Computed values

When Zr<sub>4</sub>CoPdP<sub>2</sub> (Pm, No. 6) is calculated with DFT-PBEsol, the calculated band-gap energy is 0.0 eV.
We ran DFT (LDA) on TaNbO4 (Pmn21) (at 20 GPa) and found that its calculated band-gap energy is 0.0 eV.
We ran GW (G0W0@HSE06) on Cl (Cmce, No. 64) (under 1.5 GPa pressure) and found that its calculated band-gap energy is 6.3 eV.
We ran HSEsol on PtAg<sub>2</sub>Au<sub>2</sub> (Cm, No. 8) and found that its calculated band-gap energy is 0.0 eV.